Calculated properties

CuPt-ordered AsIn2Sb in R3m, #160 / PBE (remark: doubtful: it includes the strain energy of another functional's geometry) / formation energy: -0.2 eV per atom
Al2BInN4 in P3m1, #156 / PET-MAD-S 1.6 (machine-learned potential) / formation energy: -0.8 eV per atom
K3Au3Sb2 in R-3m / PBE / formation energy: -0.5 eV per atom
AlC2Nb in P6_3mc, #186 / LDA / formation energy: 0.1 eV per atom
GeO8Si2Sn in P321, #150, P321 order with 100% unlike pairs / PBEsol+D3 (remark: doubtful: it includes the strain energy of another functional's geometry) / formation energy: -2.0 eV per atom
BiS3Sb in Cm, #8 / PBE+D3(BJ) / formation energy: -0.4 eV per atom
La2YAlO6 in P3m1 / PBE (remark: doubtful: it includes the strain energy of another functional's geometry) / formation energy: -3.1 eV per atom
Si2TiW in P-6m2, #187 / r2SCAN / formation energy: -0.2 eV per atom
Pb2ScNbO6 in Pmm2 / SevenNet-0 (machine-learned potential) / formation energy: -2.3 eV per atom
SiO2 in I41/amd / AM05 / formation energy: -2.7 eV per atom [expt.: SiO2 (α-quartz, P3121): formation enthalpy = -3.137 eV/atom (298 K)]
AlGaInN3 in Cm, #8 / revPBE (remark: doubtful: it includes the strain energy of another functional's geometry) / formation energy: -0.5 eV per atom
F4MnORb2 in Cmcm, #63 / PBE+U / formation energy: -2.6 eV per atom
NbSe2Te2W in P3m1, #156 / r2SCAN (remark: doubtful: it includes the strain energy of another functional's geometry) / formation energy: -0.5 eV per atom
FHgI in P-4m2, #115 / RPBE+D3 (remark: doubtful: it includes the strain energy of another functional's geometry) / formation energy: -0.8 eV per atom
VMoSe4 in P21/m / rev-vdW-DF2 (remark: doubtful: it includes the strain energy of another functional's geometry) / formation energy: -0.6 eV per atom
F4GaLi in R-3m, #166 / SevenNet-0 (machine-learned potential) / formation energy: -2.5 eV per atom